Computed values

DFT-HSE06 gives triclinic Ga2Al4CrV4SiO24 (P1) a calculated energy gap of 2.63 eV.

r2SCAN+rVV10 predicts that K4Ba8SbAs3O4 (Pmm2) has a calculated energy gap of 1.16 eV.

DFT-HSE06 gives triclinic CmHf6TaO16 (P1) a calculated energy gap of 4.96 eV.

HSEsol gives K8Ba8Nb8PoS31 (Pm) a calculated energy gap of 2.74 eV.

G0W0 with spin-orbit coupling predicts that orthorhombic LiHg2InS4 (Pmn2_1) has a calculated energy gap of 2.06 eV.

r2SCAN+rVV10 gives rhombohedral K3AgTe (R3c) a calculated energy gap of 1.84 eV.

HSE06+D3 gives GaClF2 (C2/m) a calculated energy gap of 5.55 eV.

DFT-HSE06 predicts that tetragonal AgPN2 (I-42d) has a calculated energy gap of 3.38 eV.

DFT-HSE06 predicts that monoclinic CoGaO3 (C2/m) has a calculated energy gap of 3.51 eV.

DFT-HSE06 predicts that monoclinic AgCuIn2Te2Se2 (C2) has a calculated energy gap of 0.78 eV.

an optimally tuned hybrid with spin-orbit coupling predicts that Li2Cd2S3 (R-3m) has a calculated energy gap of 3.16 eV.

r2SCANh predicts that Bi3Ge5BPoO18 (P1) has a calculated energy gap of 4.08 eV.